We ran r²SCAN+D4 on monoclinic Al2 Ga1 O7 P1 (Cm, #8) and found that its V/N is 10.4 Å³ per atom.